{"formula": "ferroelectric orthorhombic HfO2", "case": "Ti-C pair (Ti_Hf–C_O), net charge +2, oxygen site of coordination number 3, defect symmetry C1", "xc": "PBEsol at r²SCAN's lattice", "interatomic distance d_C–O from the defect C, averaged over 2 adjacent O atoms [angstrom]": 1.462}